Simulation summary

With r²SCAN+SOC, we obtain for Cu3TaS2Te2 (Cmm2) (remark: doubtful: it includes the strain energy of another functional's geometry) a formation energy of -0.5 eV per atom.